DFT results

1. Na3 O6 Sr2 Tc1 (C2/m): DFT-r2SCAN average Bader charge of Na 0.87 e, average Bader charge of Sr 1.55 e, average Bader charge of Tc 2.26 e, average Bader charge of O -1.33 e
2. ZrMn4P2 (P42/mnm): DFT-r2SCAN CIE L* 77, a* coordinate in CIELAB color space 0.00, b* value 2, C* (CIELAB color) 2
3. Cu1 Ga1 Mn1 (P-62m): DFT-r2SCAN shortest Cu–Ga distance 2.49 Å, shortest Mn–Cu distance 2.61 Å
4. Ba1 F7 Fe1 Zn1 (P21/c): r2SCAN+U site-averaged Fe spin moment (incl. induced contributions) 5 Bohr magnetons
5. Au1 Fr1 I3 (I4/mmm): r2SCAN+rVV10 E_hull 0.0 meV per atom, density ρ 6.49 g/cc, ΔH_f (incl. SOC) -0.791 eV atom⁻¹
6. Cr4 Mn1 Nb5 (P4/mmm): DFT-r2SCAN reflectivity at 450 nm 60 %, reflectivity at 550 nm 59 %, reflectivity at 633 nm 57 %, reflectivity at 650 nm 56 %
7. BiIn3S4 (Cc): DFT-HSE06 calculated E_g^dir 1.20 eV, calculated E_g^SOC 1.05 eV, calculated minimum vertical band gap in the presence of SOC 1.07 eV
8. BaYAgSe2S (Cmcm): r2SCAN+rVV10 shifted to the HSE06 gap refractive index at 589 nm for light polarized along a 2.72, refractive index n along [010] at λ = 589 nm 2.66, index of refraction for c-polarized light (589 nm) 2.68
9. Cu1 In1 Mg2 (P63/mmc): DFT-r2SCAN ε_2^inter(3 eV) 11, ε_2^inter(5 eV) 2.9
10. C20H10Cl2N2O2 (P-1): r2SCAN + spin-orbit coupling valence-band spin splitting Δ_v 0.00 meV, valence-band linear Rashba/Dresselhaus spin-splitting coefficient 0.00 eV Å, conduction-band spin splitting 0.00 meV, conduction band spin splitting parameter α_c 0.00 eV Å
11. Rb3U3VS8 (R-3m): r2SCAN+rVV10 per-atom electron population of the occupied Rb(4p) states 6.0, occupied Rb 4p band centre relative to E_F -12.13 eV, per-atom electron population of the occupied U(6d) states 2.3, per-atom electron population of the occupied U(5f) states 3.0, occupied U 5f band centre relative to E_F -0.93 eV, per-atom electron population of the occupied V(3d) states 3.7
12. Cr2Pu3N6 (I4/mmm): DFT-r2SCAN per-atom electron population of the occupied Cr(3d) states 4.3, occupied Cr 3d band centre relative to E_F -3.23 eV, per-atom electron population of the occupied Pu(6d) states 1.5, occupied Pu 6d band centre relative to E_F -3.88 eV, per-atom electron population of the occupied Pu(5f) states 5.1, occupied Pu 5f band centre relative to E_F -1.37 eV
13. Ca2 Ga1 Ir1 O6 (P21/c): DFT-r2SCAN modulus of the gallium nuclear quadrupole coupling e²Qq/h 17.5 MHz, highest ν_NQR(Ga) 8.83 MHz
14. Cl8 H2 Nb1 Tl1 (P-1): r2SCAN+rVV10 electron effective mass parallel to the layers 2.4 m_0, DOS effective mass m_d* of the conduction band 4.4 m_0, conduction-band effective DOS at 300 K 2.3e+20 cm^-3, spacing of the two lowest CBs 0.01 eV, hole effective mass m_h* 2.6 m_0, in-plane m_h* 1.9 m_0
15. Sr2YWO6 (C2/m): r2SCAN+U shortest W–O distance 1.92 Å, shortest Y–O distance 2.22 Å, shortest Sr–O distance 2.54 Å
16. Fe1 Ga1 Mn1 Ta1 (F-43m): DFT-r2SCAN ħω_p 3.10 eV, rms Fermi velocity ⟨v_F²⟩^(1/2) 4.29 ×10⁵ m/s, figure of merit ρ_0λ 23.9 ×10⁻¹⁶ Ω m², spin polarisation of the current 85 %